Simulation summary

- (21-31) Li2MoO4 surface (R-3), terminated by Li over Li and O, from the bulk band edges: HSE06 electron affinity χ 2.26 eV
- SrBr2·H2O (Pnma), (100) surface, ending in Br over BrH, from the bulk band edges: r²SCAN electron affinity χ 2.11 eV
- (10-11) CaCu2S2 surface (P-3m1), terminated by Cu over S, from the bulk band edges: r²SCAN electron affinity χ 2.33 eV
- (100) SnP2N4 surface (Cmm2), terminated by a half layer of Sn4N4 over 4 P, from the bulk band edges: HSE06 electron affinity χ 2.13 eV
- (110) cubic double perovskite Sr2CrTaO6 surface, terminated by a half layer of O over Sr2CrTaO2, from the bulk band edges: HSE06 electron affinity χ 2.89 eV
- (321) α-CsCl surface (Pm-3m), terminated by CsCl over CsCl, from the bulk band edges: HSE06 electron affinity χ -0.01 eV
- (100) Mg5TeSe4 surface (I-4m2), terminated by Mg5TeSe4 over Mg5TeSe4, from the bulk band edges: r²SCAN+rVV10 electron affinity χ 3.39 eV
- ZnBe3O4 (I-42m), (110) surface, ending in ZnBeO2 over O, from the bulk band edges: r²SCAN electron affinity χ 1.06 eV
- (100) Zn4TeSe3 surface (P-43m), terminated by a half layer of Zn over TeSe, from the bulk band edges: HSE06 electron affinity χ 3.54 eV
- (100) melilite-type Y2Be2GeO7 surface, terminated by O over Y, from the bulk band edges: HSE06 electron affinity χ 0.78 eV
- (001) SrSnO2 surface (Pmmn), terminated by Sn over 2 O, from the bulk band edges: r²SCAN+rVV10 electron affinity χ 4.17 eV
- (100) B2AsP surface (P-4m2), terminated by BP over BAs, from the bulk band edges: HSE06 electron affinity χ 3.89 eV
- YI3 (R-3), (10-11) surface, ending in I over I and Y, from the bulk band edges: HSE06 electron affinity χ 3.82 eV
- (100) Sr2Ga2O5 surface (Pbca), terminated by a half layer of Sr2O2 over Ga, O, O, O, Ga, SrO, SrO, Ga, O, O, O, Ga, Sr2O2 and Ga, from the bulk band edges: HSE06 electron affinity χ 1.14 eV
- MgGa2SnN4 (I-42m), (110) surface, ending in Ga2N2 over MgSnN2, from the bulk band edges: r²SCAN electron affinity χ 4.76 eV
- (01-1) La5Gd3O12 surface (P1), terminated by O over La2GdO3, from the bulk band edges: r²SCAN electron affinity χ 0.70 eV